Calculated properties

Task: estimate the DFT-r2SCAN result for WMoN2 (space group P-3m1) (-0.5% equibiaxial strain in (0001)).
Answer: DOS within ~0.2 eV of E_F 0.430 states/eV per atom and average Fermi velocity 7.509 10⁵ m/s

Q: What does DFT-PBEsol give for Hf5NbN6 (space group C2/m) (+1% [100] uniaxial strain)?
A: The DOS within ~0.4 eV of E_F is 0.314 states/eV per atom, the strain energy per atom is 1.409 meV atom⁻¹ and the uniaxial stress σ (positive in tension) is 4.229 GPa.

Task: estimate the PET-OMat-S (machine-learned potential) result for Co3Cu2 (space group P3m1) (+1% equibiaxial strain in (0001)).
Answer: volume 11.4 A^3/atom

Task: estimate the DFT-PBE result for PtPdAuIn (space group Pmm2) (-0.5% equibiaxial strain in (001)).
Answer: lattice parameter a 3.018 Å, cell length b 3.809 Å, c 5.971 Å, volumetric mass density 14.84 g cm⁻³, average distance from each atom to its closest neighbor 2.842 Å and d_min(Pd–first shell) 2.843 Å

Task: estimate the DFT-PBE result for PbGeSi4 (space group P3m1).
Answer: volume 24.0 A^3/atom

Task: estimate the DFT-PBEsol result for RuOS (space group Pmn21) (-0.8% biaxial strain in the (001) plane).
Answer: volume 11.8 A^3/atom

Q: What does DFT-PBEsol give for TaNbRu5Pt (space group Pmm2) (-2% biaxial strain in the (001) plane)?
A: The volume is 14.2 A^3/atom.

Q: What does SevenNet-0 (machine-learned potential) give for InGa2Sb3 (space group Cm) (Cm configuration, 50% heteroatomic pairs)?
A: The total energy minus that of the Cm configuration in which 44% of pairs are unlike is -2.026 meV atom⁻¹.